First-principles data

Task: estimate the HSE06 on r2SCAN geometries result for a Ga atom (bonded to 5 O; to 4 O without the defect; 3.51 Å from the defect) at interstitial H (charge -1; as a hydroxyl; nearest metals Zn at 2.3 Å, Zn at 2.6 Å, Zn at 2.6 Å, In at 2.7 Å and Zn at 2.9 Å) in melt-quenched amorphous InGaZnO₄ (quench rate 3 K/ps) (remark: such values missed their lab check; a learned potential made the glass; metals trap two of the electrons, and in HSE06 such forms are almost never as stable as charge +1; includes a lasting rearrangement of the glass).
Answer: ⁷¹Ga QCC (C_Q) -9.0 MHz